crystal  space group  system  theory  result
CsSeCN  Pnma  interstitial H  r2SCAN+rVV10 with HSE06 band edges  zero phonon line (electron capture at charge 0) 2.67 eV; relaxation energy (electron capture at charge 0) 0.72 eV; mean phonon energy (electron capture at charge 0) 77 meV; classical barrier to nonradiative capture (electron capture at charge 0) 1.31 eV; emission peak if radiative (electron capture at charge 0) 1.95 eV; emission width at 300 K (electron capture at charge 0) 0.59 eV
Pd5SnP  P4/mmm  (001) surface, ending in half a plane of P over 2 Pd  DFT-r2SCAN  work function 5.48 eV
ZrCo3B2  P6/mmm  (0001) surface, ending in ZrB2 over 3 Co  DFT-r2SCAN  work function 3.16 eV
Heusler Pd₂HfSn  Fm3̄m  (100) surface, a half-occupied layer of Pd termination above HfSn  DFT-r2SCAN  outer atoms move out from slab middle (Pd) -0.32 Å
Na₂RuO₃  C2/c  (111) surface, O termination above O  DFT-r2SCAN  outer atoms move out from slab middle (O) -0.02 Å
BaSn₂O₃  C2/c  (010) surface, Ba termination above O  DFT-r2SCAN  tensile surface stress averaged over directions 0.2 N/m
Cu₂CdGeSe₃S  Cm  -  r2SCAN with HSE06 band edges  p type limit above valence band 0.08 eV; n type limit below conduction band 0.26 eV
FeCo₃Al₂  P4/mmm  (100) surface, a half-occupied layer of FeAl₂ termination above 3 Co  DFT-r2SCAN  work function 3.94 eV